When cubic Au7Pb (Fm-3m) is calculated with PET-OMat-S (machine-learned potential), the softest optical mode frequency at q = 0 (negative if unstable) is 30.50 cm^-1.